interstitial H near the interface of amorphous ZrO2 on amorphous Al2O3, 2.8 Å into the amorphous ZrO2 from interface 1, bonded to 1 O at charge +1, bonded to 2 Zr at charge -1 | HSE (remark: one site in one model; its depth differs with its charge; this method missed its lab check) | Et − Ev (+1/-1), a-ZrO₂: 3.96 eV | (+1/-1) charge transition level below the CBM of amorphous ZrO₂: 1.11 eV | Et − Ev (+1/-1), a-Al₂O₃: 3.99 eV | (+1/-1) charge transition level below the CBM of amorphous Al₂O₃: 1.44 eV